PBEsol gives Zr4NiGe (I422) a density of states within about 0.2 eV of the Fermi energy of 1.145 states/eV per atom, a modulus of rigidity (Hill average) of 30.56 GPa, a Hill-averaged Young's modulus of 84.76 GPa, a single-crystal elastic constant C11 of 180.3 GPa, a single-crystal elastic constant C12 of 97.11 GPa and a single-crystal elastic constant C13 of 116.1 GPa.